Compound  Space group  Theory  Remark  Mixing energy relative to Hf2N2O and Zr2N2O in the Cm structure [meV/atom]
monoclinic HfZr5N6O3  Cm, #8  PBE  doubtful: it includes the strain energy of another functional's geometry  2.442